Computed values

Crystal	Method	Remark	Reaction threshold energy from thermochemistry at 0 K [eV]
gas-phase dissociative electron attachment e⁻ + AlMe2(OPh) → AlMe(OPh) + CH3⁻	PBE0-D3(BJ)//ωB97X-D3(BJ)	not checked against measurements	3.48